First-principles data

Crystal  Symmetry  Case  Method  Remark  Change in relaxed ideal work of fracture per Si atom (energy at the new surface minus that in the bulk, negative if embrittling) [eV]  Relaxed (W_sep − W_sep,pure)/W_sep,pure [%]  Ideal work of separation to form two relaxed surfaces [J/m2]
tantalum nitride  P-6m2  brittle cleavage along a (10-10) sheet of Si solutes occupying N lattice sites, WC-type structure, 2.95 Si per nm² or 1 per 4 primitive cells of the plane, neutral cell, cut between atomic planes 1.70 Å apart, with N outermost on one side and Ta on the other  RPBE on rescaled r²SCAN geometries  not checked against measurements; may be of another magnetic state; the clean faces are a reconstruction, which may need heat to form  -2.78  -44.2  1.627